Simulation summary

strained cells' stresses (r2SCAN) gives CuAgP4 (space group P-1) (temperature: 600, bands: hse06, carriers: holes, doping: 19) a longitudinal modulus, as AMSET was given it of 136 GPa.
r2SCAN+U predicts that BiVWO6 (space group Pna21) has a calculated least direct gap of 1.19 eV.
r2SCAN+rVV10 predicts that CsSn2I5 (space group C2/m) has a density of 4.69 g/cm³, an energy above competing phases of 40 meV/atom and a cohesive energy of 2.67 eV/atom.
AMSET without the carriers' screening of phonons (r2SCAN's bands fitted to HSE06's, with spin-orbit coupling) gives TlCuHfTe3 (space group Pnma) a share of polar phonons in the pure crystal's scattering of electrons at 600 K of 97 %, a ratio of the best axis's peak power factor with electrons at 600 K by AMSET to the worst axis's at that doping of 13.4, a peak power factor with electrons at 600 K by AMSET along the best axis of 64.1 μW/(cm K²), a conductivity with 10¹⁹ electrons per cm³ at 600 K by AMSET of 26 S/cm and a mobility with 10¹⁹ electrons per cm³ at 600 K by AMSET of 16 cm²/(V s).
Boltzmann transport with scattering in proportion to the density of states (r2SCAN's bands fitted to HSE06's, with spin-orbit coupling) gives Cs3GeTe3 (space group C2/c) a Seebeck coefficient with 10²¹ electrons per cm³ at 600 K, with scattering in proportion to the density of states of -6 μV/K and a Seebeck coefficient with 10²¹ holes per cm³ at 600 K, with scattering in proportion to the density of states of 101 μV/K.
r²SCAN gives the (015) surface of Li3BO (space group Immm) (remark: perhaps lowered by a distortion) a surface energy of 0.4 J/m2.
Measurements on K0.5Bi0.5TiO3 (alloy, P4mm) find an optical gap of 3.01 eV (ceramic, direct-gap Tauc plot, UV-visible Tauc plot). HSE06 predicts that KBiTi2O6 (space group Pma2) has a calculated band gap of 4.1 eV.
HSE06 predicts that MgSb2Se2S2 (space group C2/m) has a calculated least direct gap of 2.11 eV and a calculated band gap with spin-orbit coupling of 1.90 eV.